the aqueous cleavage of the Si-Si bond of SiH2F-SiH3 (a cluster model of silicon) by HF with H3O⁺, 3 further explicit waters, etchant at 1 mol/L, its parts already together, associative path by ωB97M-V/SMD//B3LYP-D4 (remark: this method missed its lab check) → Δ‡G at 25 °C (greatest increase from the reactants or any preceding local minimum) 115.5 kJ/mol, log10 of the pseudo-first-order Eyring rate constant per bond in s⁻¹ at 25 °C and 1 mol/L preassociated etchant -7.4
HfO<sub>2</sub>/SiO<sub>2</sub> dielectric stack on the (001) surface of Si<sub>0.75</sub>Ge<sub>0.25</sub> constrained in plane to the Si lattice constant, Si atom (bonded to 1 O at 1.65 Å, 2 Si at 2.32 to 2.35 Å and 1 Sb at 2.63 Å; bonded to the added Sb; 0.6 Å into the Si0.75Ge0.25 from the Si0.75Ge0.25/SiO2 interface at the channel's lower face) at a Si dangling bond (backed by two Ge and one Si) with Sb in place of the Si (charge 0; 0.2 Å into the Si0.75Ge0.25 from the Si0.75Ge0.25/SiO2 interface at the channel's lower face) in a stack by r2SCAN ΔSCF on HSE06 geometries (remark: atoms' shifts narrowly missed their lab check; one small model of the interface; the alloy is an ordered stand-in; the frozen core made Si's shifts 12% too large in test molecules) → Si 2p XPS chemical shift relative to the average binding energy inside defect-free Si<sub>0.75</sub>Ge<sub>0.25</sub> 0.92 eV
RuAl in Pm-3m, antisite disorder, long-range order parameter 0.51, where 1 is ordered and 0 random, begun with parallel moments, atoms at rest, averaged over directions, two spin channels in parallel by r2SCAN + Kubo-Greenwood on PBEsol geometries (remark: not checked against measurements; spin mixing could raise it; some moments ended antiparallel, which may not be the lowest order; this functional tends to overestimate metals' moments; relaxed without spin) → residual electrical resistivity 250 uOhm cm
lone H ad-atom directly on ZrN(100), with no layer in between by r2SCAN+rVV10 (remark: the program warned about an electronic state) → shortest distance to an Zr atom at the most stable adsorption site 1.94 Å, adatom z coordinate at its ground-state site, with the clean surface's topmost atom at z = 0 2.03 Å, net atomic charge from Bader analysis at the most stable site -0.64 e, unsigned Hirshfeld spin moment of the adatom in its ground-state adsorption site 0.00 μB